First-principles data

| Crystal | Symmetry | System | Method | Remark | Result |
|---|---|---|---|---|---|
| clean W(110) surface | - | reaction MoCl5 → MoCl5* (between the inhibitors) at a full inhibitor layer of ethanol (bound by EtOH → C2H5O* + ½ H2; 6.7 per nm²), less one molecule per cell,, slab cell with a surface area of 1.48 nm² | optB88-vdW//r2SCAN+rVV10 | not checked against measurements; the inhibitors move aside, over an unknown barrier; the reference layer relaxed to a lower form; the top may be a constrained point on the way into the layer | transition-state energy (relative to the separated reactants) -1.19 eV |
| NbAs | I41md, #109 | freestanding 1.18 nm (001) film, 8 atomic layers thick, inequivalent surfaces, Nb-terminated top covered by an ordered oxygen overlayer at 8.3 atoms nm⁻², T = 300 K, current ∥ the more conductive in-plane ⟨100⟩ axis | r²SCAN | not checked against measurements | ballistic conductance per width 4.64 G₀/nm; ballistic conductance per cross-sectional area 0.305 ×10¹⁵ S/m²; ratio to the bulk's ballistic conductance per area 6.05; ratio to the bulk's conductivity (at the same constant relaxation time) 5.53 |